First-principles data

Compound & Symmetry & Case & Functional & Remark & Result \\
\hline
Ti₄RuGe & P3m1 & - & r²SCAN & - & E_f -0.4 eV per atom \\
NiTi₂NbN₅ & Cm & - & r²SCAN & - & average volume per atom 11 Å³ per atom \\
WS4 & Pc & - & r²SCAN+rVV10 & - & magnetic moment 0.0 Bohr magnetons per atom \\
Hf2Ag3B3 & C2/c & - & r²SCAN & - & average volume per atom 14 Å³ per atom \\
LiBa₃RuNb₄O₁₅ & Pmc2₁ & (001)-oriented surface & r²SCAN & - & surface energy γ 0.9 J m⁻² \\
Li10Fe6V(PO4)8 & P1 & - & r²SCAN+U & the magnetic order is undecided & magnetic moment 0.1 Bohr magnetons per atom \\
Cu₄FeTiO₆ & P1̄ & - & r²SCAN+U & - & maximum local magnetic moment 3.95 μB; magnetic polarization J 0.00 T; E(lowest non-FM order) − E(FM) -24 meV per magnetic atom \\
CuCdO₂ & P2/c & - & HSE & the magnetic order is undecided & magnetic moment 0.0 Bohr magnetons per atom \\
RuNbO₅ & P1̄ & - & r²SCAN+rVV10 & - & E_f -2.0 eV per atom \\
U3Si & P42/mmc & - & r²SCAN & the magnetic order is undecided & maximum local magnetic moment 1.69 μB; magnetic polarization J 0.45 T; unsigned degree of spin polarisation at EF 17 %; E(lowest non-FM order) − E(FM) 43 meV per magnetic atom \\
V₁₂Si₅O₂₄ & C2 & - & r²SCAN+U & - & bulk elastic modulus 175 GPa \\
InSbTe₃ & R3m & - & HSE & - & calculated direct band gap 0.87 eV; bandgap calculated with spin–orbit coupling (SOC) 0.14 eV \\
Mn₅CP₂ & Pnma & - & r²SCAN+rVV10 & - & magnetic moment 0.0 Bohr magnetons per atom \\
Ba2CuInS4 & P21/c & - & r²SCAN & - & average volume per atom 26 Å³ per atom \\
BaTe₃ & P4̄2₁m & - & r²SCAN & - & density 5.96 g/cm3; formation energy with respect to competing phases 6 meV per atom; cohesive energy 3.28 eV per atom \\
melilite-type Sr₂MgGe₂O₇ & - & - & HSE & - & calculated direct band gap 5.58 eV \\
BeB₂O₄ & Pna2₁ & - & r²SCAN & - & density 3.18 g/cm3 \\
NiAs-type MgTe & - & (101̄1)-oriented surface & r²SCAN+rVV10 & perhaps lowered by a distortion & surface energy γ 0.1 J m⁻² \\
Rb₂KI₂ & P3m1 & - & rev-vdW-DF2 & - & average volume per atom 55 Å³ per atom \\
Li₂CuFeRh₄O₉ & P6̄m2 & - & r²SCAN+U & - & average volume per atom 10 Å³ per atom \\
Mg₂MnWN₄ & I4/mmm & - & r²SCAN & - & density 7.22 g/cm3; formation energy with respect to competing phases 200 meV per atom; cohesive energy 4.99 eV per atom; density of states at the Fermi level 0.13 per eV per atom \\
Cs₃FeI₃Br₂F & P1 & - & r²SCAN+U & - & density 3.66 g/cm3; formation energy with respect to competing phases 66 meV per atom \\
Ir2Zn3Sn5 & P-3m1 & - & r²SCAN & - & average volume per atom 22 Å³ per atom \\
AgTiIO₆ & P312 & - & HSE & - & calculated direct band gap 2.11 eV; bandgap calculated with spin–orbit coupling (SOC) 1.46 eV \\